Within PBEsol ΔSCF on r2SCAN+rVV10 geometries, a surface O atom (bonded to H and Si, and to Ta of the adsorbate; donating an H bond to O; level with the adsorbate-free surface's top heavy atom) beside the adsorbed product of the step Ta-O-H* + Hf(NMe2)4 → Ta-O-Hf(NMe2)3* + HNMe2 (earlier: TaCl5 binds at O-H and loses Cl as HCl, then H2O replaces the grafted group's Cl with OH, releasing HCl (four times)) on α-cristobalite SiO2(101) with 4.9 Q³ silanols/nm² (coverage 0.61 per nm²) (remark: its lab check passed, but had no case like this; the product may have lower forms) is found to have an O 1s BE (vs. E_vac of the adsorbate-free surface, one-point calibration to experiment) of 538.36 eV and a ΔBE(O 1s) vs. the substrate peak of 0.42 eV.
A surface O atom (bonded to 3 Hf, and to Mo of the adsorbate; 0.4 Å below the adsorbate-free surface's top heavy atom) beside reacted MoF6 (split into F5Mo (on Hf and O) and F (on Hf)) on bare monoclinic HfO2(-111) (coverage 0.76 per nm²) was studied in r2SCAN ΔSCF on r2SCAN+rVV10 geometries (remark: its lab check passed, but had no case like this; other products may be lower), where its O 1s BE (vs. E_vac of the adsorbate-free surface, one-point calibration to experiment) equals 535.71 eV, its ΔBE(O 1s) vs. the substrate peak equals 0.23 eV, its ΔBE_initial(O 1s) vs. substrate peak equals 0.38 eV and its O 1s core-level shift from the substrate line (final-state part only) equals -0.15 eV.
A surface O atom (bonded to 3 Al; accepting an H bond from O; 2.9 Å below the adsorbate-free surface's top heavy atom) beside intact adsorbed GaMe3 on amorphous Al2O3 with 7.2 OH per nm² (coverage 0.90 per nm²) was studied in r2SCAN ΔSCF on r2SCAN+rVV10 geometries (remark: its lab check passed, but had no case like this; one small patch, and a learned potential made the glass; the surface is metastable, as it has a lower form; a bond of the surface opens), where its O 1s BE (vs. E_vac of the adsorbate-free surface, one-point calibration to experiment) equals 535.94 eV, its ΔBE(O 1s) vs. the substrate peak equals -0.09 eV, its ΔBE_initial(O 1s) vs. substrate peak equals -0.16 eV and its O 1s core-level shift from the substrate line (final-state part only) equals 0.07 eV.
An O atom (in C2H3O2; bonded to C, and to Zn of the surface) of reacted acetic acid (split into C2H3O2 (on In and Zn) and H (on O)) on bare amorphous InGaZnO4 (coverage 0.86 per nm²) was studied in r2SCAN ΔSCF on r2SCAN+rVV10 geometries (remark: its lab check passed, but had no case like this; one small patch, and a learned potential made the glass; other products may be lower), where its O 1s BE (vs. E_vac of the adsorbate-free surface, one-point calibration to experiment) equals 538.04 eV, its ΔBE(O 1s) vs. the substrate peak equals 2.00 eV, its ΔBE_initial(O 1s) vs. substrate peak equals 1.07 eV and its O 1s core-level shift from the substrate line (final-state part only) equals 0.93 eV.